Computed values

MgAl2S4 [I-43d] | r2SCAN | magnetic moment: 0.00 μ_B/atom
LaGe3Sb3Se9S3 [R3c] | HSE06 | calculated bandgap: 1.89 eV
MnFe3Ga(11-2) slab [P2_1/m] | r2SCAN | surface energy γ: 1.97 J/m^2
Cu2Pt4SiB2S10 [C222], temperature: 300 | Boltzmann equation in PET-MAD, on a structure that the potential relaxed and DFT didn't | isotropic average of the lattice thermal conductivity κ_l at 300 K from MLP-based BTE calculations: 12.27 W m-1 K-1 | lattice contribution to the thermal conductivity at 300 K, maximum over all directions (Boltzmann transport, machine-learnt potential): 16.13 W m-1 K-1 | κ_L along the lowest-κ direction at 300 K (MLIP, BTE): 7.39 W m-1 K-1 | highest-to-lowest directional ratio of lattice thermal conductivity κ_l at 300 K obtained by solving the BTE with a machine learning potential (MLP): 2.18 | MLIP-BTE average κ_lat at 300 K with no isotope scattering: 12.42 W m-1 K-1 | mode-averaged relative phonon linewidth ⟨Γ/ω⟩ (MLFF + BTE, 300 K): 0.96 %